Computed values

[DD-r2SCANH with spin-orbit coupling] boron triiodide (P6₃/m, #176): lowest direct band-to-band transition energy minus band gap in DD-r2SCANH = 0.07 eV
[DD-r2SCANH with spin-orbit coupling] TaBO4 (I41/amd): lowest direct band-to-band transition energy minus band gap in DD-r2SCANH = 0.04 eV